Computed values

B20 CoGe [P213] | r²SCAN | V/N: 12.0 A^3/atom
Mg₃SeTe₃Zn [#156] | PBEsol | V/N: 30.1 A^3/atom
MnPd₂Sc₄Zn [#166] | PET-OMat-S (machine-learned potential) | V/N: 17.7 A^3/atom
Pb2CdCl6 [P-31m] | r²SCAN+rVV10 | V/N: 28.9 A^3/atom
ordered Ba₀.₅Sr₀.₅Sn₂ [#10] | r²SCAN | V/N: 34.5 A^3/atom
Pt₂S₆Ti [#148] | r²SCAN+D3(BJ) | V/N: 19.2 A^3/atom
AlLiO₆PbSn [#146] | LDA | V/N: 10.8 A^3/atom
FeCdIn5 [Ama2] | PBEsol | V/N: 21.6 A^3/atom